the gas-phase oxidative addition RhH(CO)3 + H2S → RhH2(SH)(CO)3 was studied in transition-state theory with Eckart tunneling on CCSD(T)//ωB97X-D3(BJ) (remark: the same calculation in ωB97M-V missed its lab check on rates; may be far slower at low pressure; its basis overbinds saddles with such heavy atoms, so the barrier is probably too low), where its log10(k∞/cm³ molecule⁻¹ s⁻¹) at 100 °C equals -17.9, its log10(k∞/cm³ molecule⁻¹ s⁻¹) at 200 °C equals -17.0, its log10(k∞/cm³ molecule⁻¹ s⁻¹) at 300 °C equals -16.3 and its log10(k∞/cm³ molecule⁻¹ s⁻¹) at 400 °C equals -15.8.